r2SCAN meta-GGA predicts that NaErTi2O6 (sodium erbium titanium oxide) (space group Pmc21, orthorhombic) has an electronic permittivity of 5.29.